Calculated properties

When the (0 1 0) face of monoclinic Ti$_{2}$W (P2$_{1}$/m, #11) (8.9 Å film) is calculated with r2SCAN, the average nearest-neighbor distance is 2.627 Å, the film thickness measured between the outermost atomic centers is 6.625 Å and the min. internuclear distance is 2.593 Å.

We ran HSE06 on the (11$\bar{2}$0) face of trigonal CdTiTeO$_{6}$ (P312, #149) (10.3 Å film) and found that its average nearest-neighbor distance is 1.903 Å, its film thickness measured between the outermost atomic centers is 9.636 Å and its min. internuclear distance is 1.682 Å.

We ran r2SCAN on the (1 0 0) face of tetragonal Ta$_{2}$NbW$_{5}$ (I4/mmm, #139) (6.8 Å film) and found that its average nearest-neighbor distance is 2.731 Å, its film thickness measured between the outermost atomic centers is 4.546 Å and its min. internuclear distance is 2.692 Å.

When the (100) surface of HfPd4Au4 (I4/mmm) (8.6 Å film) is calculated with r2SCAN, the average nearest-neighbor distance is 2.774 Å, the film thickness measured between the outermost atomic centers is 7.110 Å and the min. internuclear distance is 2.742 Å.

When the (1 1 0) face of tetragonal Pb$_{2}$Sn$_{2}$S$_{3}$Se (P4mm, #99) (14.7 Å film) is calculated with HSE06, the average nearest-neighbor distance is 2.699 Å, the film thickness measured between the outermost atomic centers is 11.82 Å and the min. internuclear distance is 2.544 Å.

We ran PBEsol on the (0 0 1) face of tetragonal VO (P4/nmm, #129) (8.9 Å film) and found that its average nearest-neighbor distance is 2.033 Å, its film thickness measured between the outermost atomic centers is 7.329 Å and its min. internuclear distance is 2.007 Å.

We ran r2SCAN on the (10$\bar{1}$0) face of hexagonal Sc$_{6}$MnAs$_{2}$ (P$\bar{6}$2m, #189) (18.7 Å film) and found that its average nearest-neighbor distance is 2.734 Å, its film thickness measured between the outermost atomic centers is 17.19 Å and its min. internuclear distance is 2.597 Å.

We ran r2SCAN on the (1 0 0) face of monoclinic Ta$_{2}$CoSi$_{2}$ (C2/m, #12) (16.8 Å film) and found that its average nearest-neighbor distance is 2.386 Å, its film thickness measured between the outermost atomic centers is 16.27 Å and its min. internuclear distance is 2.165 Å.